With LAK on r2SCAN geometries, we obtain for an O atom (bonded to 2 In, 1 Ga and 1 Zn; 2.06 Å from the defect) at an O vacancy holding one H (charge -1; as H on metal; the missing O was bonded to 2 In, 1 Ga and 1 Zn; nearest metals In at 1.6 Å, In at 2.0 Å, Zn at 2.2 Å, Ga at 3.3 Å and Ga at 3.4 Å) in InGaZnO4 in the amorphous phase (remark: such values missed their lab check; a learned potential made the glass; metals trap two of the electrons, and in HSE06 such forms are almost never as stable as charge +1) a ¹⁷O C_Q of 1.77 MHz.